* cubic Si (Fd-3m, #227), Pd on an interstitial site at the Shockley partial with a 30° angle between Burgers vector and dislocation line, Burgers vector 1/6⟨112⟩, line along ⟨110⟩, glide plane (111), core structure: glide set, with its core atoms paired along the line, one defect per 15.4 Å of line: r2SCAN shortest bond length of Pd at the dislocation core in the 0 charge state 2.35 angstrom, net atomic charge of Pd at the dislocation core from Löwdin population analysis, charge state 0 0.39 e, distance r from the core center, most stable site, charge state 0 1.1 angstrom, percentage excess in Voronoi volume, in the pristine core, at its preferred site in charge state 0 3.7 %